DFT results

Crystal  Space group  System  Functional  Result
Mg2ZnGa5  Cmmm  -  HSE06 hybrid DFT  enthalpy of formation -0.05 eV/atom
ordered PtS1.5Te0.5  P3m1  biaxial ε∥ = +1.5%, (0001) plane  LDA+SOC  density of electronic states g(E) within roughly 0.2 eV on either side of the Fermi level 0.256 states/eV per atom
Co4Al3Si  P4/mmm  -  r2SCAN meta-GGA  density of electronic states g(E) within roughly 0.2 eV on either side of the Fermi level 0.306 states/eV per atom; DOS spin polarization near EF 56.66 %; maximum local spin moment 0.724 Bohr magnetons
CsNbOBrCl3  P1  -  r2SCAN meta-GGA  density 3.476 g/cc; mean nearest-neighbour (NN) spacing 2.382 Å; cell parameter a 4.109 Å; unit cell dimension b 6.792 Å; unit-cell edge length c 8.100 Å; average Nb-site bond length (first coordination sphere) 1.741 Å